DFT results

Task: estimate the r²SCAN+rVV10 with HSE06 band edges result for cubic SrTiO3 (100) on top of cubic ZnTe (100).
Answer: valence offset (film less substrate) -2.08 eV and conduction offset (film less substrate) -0.783 eV

Task: estimate the r²SCAN+rVV10 result for I4/mmm BaO2(001) on Pmc21 ScAlN2(010) [wurtzite (10-10)].
Answer: work of separation 1.31 J/m², shortest distance across 1.50 Å and interface dipole -0.132 eV

In experiments on the interface of SiO2 with LaAlO3, the valence band offset is 2.5 eV (LaAlO3's edge is the higher).
Q: What does r²SCAN+rVV10 with HSE06 band edges give for rhombohedral LaAlO3 (10-14) on top of trigonal SiO2 (10-10)?
A: The valence offset (film less substrate) is 1.77 eV and the conduction offset (film less substrate) is -0.848 eV.

Task: estimate the HSE06+SOC result for Zn0.4375Cd0.5625Se/Hg0.5Zn0.125Cd0.25Mg0.125S0.875Se0.125 on InP(001).
Answer: electron barrier from the first layer into the second -0.544 eV, hole barrier from the first layer into the second 0.188 eV, calculated first layer's gap 1.68 eV and calculated second layer's gap 1.33 eV

Task: estimate the r²SCAN+rVV10 with HSE06 band edges result for a film of tetragonal Fe2B (101) on cubic LiI (100) (remark: this method failed a lab check: a barrier's change between two metals on one substrate).
Answer: electron barrier 2.50 eV and hole barrier 2.47 eV

Q: What does r²SCAN+rVV10 with HSE06 band edges give for a film of orthorhombic PtSi (100) on cubic Ge (111) (remark: this method failed a lab check: a barrier's change between two metals on one substrate)?
A: The electron barrier is 0.812 eV and the hole barrier is -0.141 eV.

Q: What does r²SCAN+rVV10 give for a cubic KCl (100)/chalcopyrite AgAlTe2 (110) stack?
A: The work of separation is 0.221 J/m², the shortest distance across is 2.23 Å and the interface dipole is -1.05 eV.

Task: estimate the r²SCAN+rVV10 with HSE06 band edges result for hexagonal CuAlO2 (10-10) on top of cubic Si (110).
Answer: valence offset (film less substrate) -1.33 eV and conduction offset (film less substrate) 1.06 eV

Task: estimate the r²SCAN+rVV10 result for monolayer GaTe on Ca2N (remark: the sheet didn't stay whole).
Answer: unrelaxed work of separation 1.97 J/m², spacing 2.77 Å, work function of the contact 3.57 eV and change of vacuum level on adding the sheet 0.579 eV

Q: What does r²SCAN+rVV10 with HSE06 band edges give for the interface between Au (111) and B2O3 (01−11)?
A: The electron barrier is 3.84 eV.

Q: What does r²SCAN+rVV10 give for I4/mmm SrO2(001) on I-4 ZnGa2S4(100)?
A: The work of separation is 0.200 J/m², the shortest distance across is 2.88 Å and the interface dipole is -0.125 eV.

Q: What does r²SCAN+rVV10 give for a tetragonal TaO2 (100)/cubic CsPbCl3 (110) stack (remark: this method failed a lab check: work of separation)?
A: The work of separation is 0.705 J/m².